zinc-blende ZnSe (F-43m), interstitial W; DFT (r2SCAN); minimum W–Zn interatomic distance in charge state +3: 2.74 Å; minimum W–Zn interatomic distance in charge state +2: 2.59 Å; minimum W–Zn interatomic distance in charge state +1: 2.56 Å; minimum W–Zn interatomic distance in charge state 0: 2.56 Å